Simulation summary

At the DFT-LDA level, ScInSi2O7 (space group C2) shows a calculated maximum gap around the Fermi energy of 3.465 eV and a calculated ε(lowest unoccupied) − ε(highest occupied) of 3.465 eV.

At the RPBE level, a Rb_{Sr} center in SrAu2O4 (space group I4_1/a, no. 88) (1-in-4 replacement) shows a calculated maximum gap around the Fermi energy of 1.335 eV and a calculated ε(lowest unoccupied) − ε(highest occupied) of 0.000 eV.

At the PBE0 level, In4GaAs2Sb3 (space group Cm, no. 8) (remark: doubtful) shows a calculated maximum gap around the Fermi energy of 0.832 eV and a calculated ε(lowest unoccupied) − ε(highest occupied) of 0.832 eV.

According to rSCAN, rhombohedral BaTiO3 (space group R3m) has a calculated maximum gap around the Fermi energy of 2.654 eV and a calculated ε(lowest unoccupied) − ε(highest occupied) of 2.654 eV. In the lab, BaTiO3 (tetragonal, P4mm) shows a band gap of 3.2 eV (approximate).

According to HSE06 hybrid DFT, 2H-tungsten diselenide (with +0.8% equibiaxial strain applied parallel to (0001)) has a calculated maximum gap around the Fermi energy of 1.378 eV and a calculated ε(lowest unoccupied) − ε(highest occupied) of 1.378 eV. When unstrained WSe2 (2H, P63/mmc) is measured, the band gap is 1.2 eV (bulk, indirect).

According to r2SCAN meta-GGA, an O_{i}× center in calcium cyanamide (space group R-3m, no. 166) (cell size N_atoms = 32) has a calculated maximum gap around the Fermi energy of 3.117 eV and a calculated ε(lowest unoccupied) − ε(highest occupied) of 3.117 eV.

According to HSE06 hybrid DFT, pyrite-type zinc diselenide has a calculated maximum gap around the Fermi energy of 1.670 eV and a calculated ε(lowest unoccupied) − ε(highest occupied) of 1.670 eV.

According to r2SCAN meta-GGA, a Ge_{Ga} center (site 1 of 3) in ordered Ga0.5Al0.5N (space group Cm, no. 8) (1-in-9 replacement) has a calculated maximum gap around the Fermi energy of 3.251 eV and a calculated ε(lowest unoccupied) − ε(highest occupied) of 0.000 eV.

According to B3LYP, ordered Zn0.25Cd0.75S (space group Cm, no. 8) has a calculated maximum gap around the Fermi energy of 2.622 eV and a calculated ε(lowest unoccupied) − ε(highest occupied) of 2.622 eV.

According to r2SCAN+rVV10, a neutral S vacancy in 2H-MoS2 (space group P63/mmc) (24-atom cell) has a calculated maximum gap around the Fermi energy of 0.292 eV and a calculated ε(lowest unoccupied) − ε(highest occupied) of 0.292 eV.

At the DFT (PBE) level, ordered Ga0.375Al0.625As (space group P3m1, no. 156) shows a calculated maximum gap around the Fermi energy of 0.848 eV and a calculated ε(lowest unoccupied) − ε(highest occupied) of 0.848 eV.

At the DFT (PBE) level, H2ZnSiO4 (space group Pm, no. 6) shows a calculated maximum gap around the Fermi energy of 3.296 eV and a calculated ε(lowest unoccupied) − ε(highest occupied) of 3.296 eV.